First-principles data

[r²SCAN] orthorhombic Hf4CN3 in Cmmm: electronic DOS in a window of about ±0.2 eV centered on the Fermi energy = 0.234 states/eV per atom